Task: estimate the DFT-PBEsol result for trigonal Al2NP (space group #156) ((0001)-plane biaxial strain: +2.4%, cell clamped out of plane).
Answer: average nearest-neighbor distance 2.048 Å, shortest N–neighbor distance in the first coordination shell 1.907 Å and distance from nitrogen to the furthest atom in its first coordination sphere 2.100 Å

Q: What does DFT-PBEsol give for orthorhombic MgHf2O5 (space group #63) (+2.25% strain along the [001] axis, no transverse cell relaxation)?
A: The average nearest-neighbor distance is 2.016 Å, the shortest Mg–neighbor distance in the first coordination shell is 2.017 Å and the distance from magnesium to the furthest atom in its first coordination sphere is 2.313 Å.